formula, symmetry, system, theory, Seebeck coefficient at 600 K (doping 1e+18 per cm³) [μV/K], Seebeck coefficient at 600 K (doping 1e+19 per cm³) [μV/K], Seebeck coefficient at 600 K (doping 1e+20 per cm³) [μV/K], Seebeck coefficient at 600 K (doping 1e+21 per cm³) [μV/K]
NaH, Fm-3m, holes, HSE06 + spin-orbit coupling, 828, 630, 432, 238